| crystal | system | method | ZPVE [eV] |
|---|---|---|---|
| gaseous Co(acac)(CO)⁺ | quartet, cation of: (acetylacetonato)(carbonyl)cobalt | ωB97X-D3(BJ) | 3.299 |
| gaseous LaH(OEt)2 | name: diethoxohydridolanthanum | ωB97X-D3(BJ) | 3.912 |